DFT results

r2SCAN run on strontium gallate (P21/c, #14), absolute temperature 600 K finished: phonon frequency below which 50% of the heat is carried = 39 cm⁻¹, phonon frequency below which 90% of the heat is carried = 220 cm⁻¹